| Compound | Symmetry | Case | Functional | Remark | Result |
|---|---|---|---|---|---|
| WMoV2O10 | No. 81 | - | DFT-r2SCAN | doubtful | reflectance at 589 nm 21.23 %; refractive index at 589 nm 2.531; extinction coefficient at 589 nm 0.620; refractive index at 193 nm 1.657; extinction coefficient at 193 nm 1.468 |
| GaCo3Ge2 | No. 191 | neutral interstitial O (O_i), 36 atoms/cell | DFT-PBEsol | doubtful | spin polarisation near the Fermi level -12.40 %; net spin moment of the cell 1.544 μB |
| (100)-oriented Rh2MgCa2 surface | No. 127 | 13.9 Å thin film | DFT-HSE06 | doubtful: it includes the strain energy of another functional's geometry | surface energy 1.08 J/m² |
| Ti3TaW4 | Cmm2 | (100) surface, 4.7 Å film | DFT-HSE06 | - | calculated band gap 0.00 eV |
| (010)-oriented In5N2P3 surface | No. 8 | 7.8 Å thin film | HISS | - | calculated smallest direct gap 1.960 eV |
| PtNi2Cu3 | P-6m2 | (11-20) surface, 7.7 Å film | DFT-PBEsol | - | net moment 0.12 μB per atom |
| (010)-oriented AlZn3Ca2 surface | No. 8 | 8.9 Å thin film | DFT-HSE06 | - | work function 3.56 eV |
| Ru3NbTaCa | No. 139 | - | SevenNet-l3i5 (machine-learned potential) | - | shear modulus (Hill average) 42.52 GPa; Young's modulus (Hill average) 115.1 GPa; highest zone-centre vibration of the computed cell 229.0 cm⁻¹; energy of mixing from CaNb2Ru3 and CaTa2Ru3 in the P4/mmm structure -4.825 meV/atom; Poisson's ratio (Hill average) 0.353; longitudinal speed of sound in a polycrystal 4.363 km/s |